{"compound": "hydroxylated α-Al2O3 (0001) facet with bridge-bonded OH at a surface concentration of 15.3/nm²", "system": "C atom (in a molecule with no bond to the surface; bonded to O and 2 C; one of 2 alike) of intact adsorbed 2,2,6,6-tetramethyl-3,5-heptanedione (enol), areal coverage of 0.73 per square nanometer", "method": "r2SCAN ΔSCF on r2SCAN+rVV10 geometries", "remark": "not checked against measurements", "initial-state part of the C 1s shift (relative to C bonded to O and 2 C in gaseous Hthd, a mean over 2 such atoms) [eV]": 0.34}
{"compound": "clean c-TaN(100) with a distorted structure", "system": "C atom (bonded to 3 H and C; one of 2 alike) of intact adsorbed AlMe2(OiPr), areal coverage of 0.65 per square nanometer", "method": "r2SCAN ΔSCF on r2SCAN+rVV10 geometries", "remark": "not checked against measurements; the thin slab distorts; the surface is metastable, as it has a lower form; the slab is probably too thin, so it may be 0.4 eV off", "initial-state part of the C 1s shift (relative to C bonded to 3 H and C in gaseous AlMe2(OiPr), after adding the adsorbate-free surface's work function) [eV]": 0.62}
{"compound": "fully NH-covered TiN(111), with NH on the N sites that continue the bulk lattice", "system": "C atom (in C6H18N3Ti; bonded to 3 H and N; one of 2 alike) of the adsorbed product of the step N-Ti(NEtMe)3* + NH3 → N-Ti(NH2)(NEtMe)2* + HNEtMe (earlier: Ti(NEtMe)4 binds at N-H and loses NEtMe as HNEtMe), areal coverage of 1.08 per square nanometer", "method": "r2SCAN ΔSCF on r2SCAN+rVV10 geometries", "remark": "not checked against measurements; an idealized termination; the product may have lower forms", "initial-state part of the C 1s shift (relative to C bonded to 3 H and N in gaseous Ti(NEtMe)4, a mean over 4 such atoms, after adding the adsorbate-free surface's work function) [eV]": -0.87}
{"compound": "clean Cu(111) surface", "system": "C atom (bonded to 3 H and N; one of 3 alike) of intact adsorbed AlH3(NMe3), areal coverage of 1.14 per square nanometer", "method": "r2SCAN ΔSCF on r2SCAN+rVV10 geometries", "remark": "not checked against measurements; at best metastable, as a reacted form is lower", "initial-state part of the C 1s shift (relative to C bonded to 3 H and N in gaseous AlH3(NMe3), after adding the adsorbate-free surface's work function) [eV]": 1.37}